DFT results

Q: What does SCAN give for Au3PdCu2Ca6 (space group Cmmm) (remark: doubtful: it includes the strain energy of another functional's geometry)?
A: The ΔE_mix vs. P4/mmm Ca2PdAu and P4/mmm Ca2CuAu is -2.062 meV/atom.